Computed values

Task: estimate the PBEsol result for ordered In₀.₂Al₀.₈Sb (space group I4̄m2).
Answer: lowest zone-center optical phonon frequency (negative if imaginary) 39.03 1/cm

Q: What does MACE-MPA-0 (machine-learned potential) give for IrSb₂ (space group Fm3̄m)?
A: The lowest zone-center optical phonon frequency (negative if imaginary) is 131.9 1/cm.

Q: What does HSE06 give for open-framework silicon (Si24) (+1.6% uniaxial strain along [010])?
A: The lowest zone-center optical phonon frequency (negative if imaginary) is 62.17 1/cm.

Task: estimate the PET-MAD-S 1.6 (machine-learned potential) result for Ba₂P (space group I4/mmm).
Answer: lowest zone-center optical phonon frequency (negative if imaginary) 26.32 1/cm

Task: estimate the BEEF-vdW result for Cs2AgAuTe2 (space group P-6m2) (+1% uniaxial strain along [0001], other dimensions held).
Answer: lowest zone-center optical phonon frequency (negative if imaginary) 27.19 1/cm

Q: What does r2SCAN+D3(BJ) give for HfZrSnS₆ (space group R3)?
A: The lowest zone-center optical phonon frequency (negative if imaginary) is 47.64 1/cm.

Task: estimate the r2SCAN+D3(BJ) result for P₂Te₅ (space group C2/m) (on the lattice of As2Te5).
Answer: lowest zone-center optical phonon frequency (negative if imaginary) 40.62 1/cm

Task: estimate the HSE12 result for TaCu₃ (space group Pm3̄m).
Answer: lowest zone-center optical phonon frequency (negative if imaginary) 87.15 1/cm